Simulation summary

## SnGe in P21/m, no. 11, (100) face
r²SCAN results
surface energy: 0.84 J m⁻²

## CuIn2Si2N5 in Cmc21, no. 36
r2SCAN+rVV10 results
V/N: 12.3 Å³ per atom

## Na3AgPd2Te4 in Pmn21, no. 31
an optimally tuned hybrid (PBE-based) results
tuned SR EXX fraction: 31.4 %
position variance ⟨r²⟩ − ⟨r⟩² of the tuning Wannier function: 3.21 Å²

## NaRuO2F2 in P-421m
HSE results
calculated direct band gap: 1.64 eV